According to r2SCAN, ReSi₃ [Fddd, No. 70] (spin-paired calculation) has a cell volume per atom of 14.3 Å³/atom.
At the r2SCAN level, CaTi₅Ag [C2/m, No. 12] shows a total magnetic moment per atom of 0.00 μB per atom.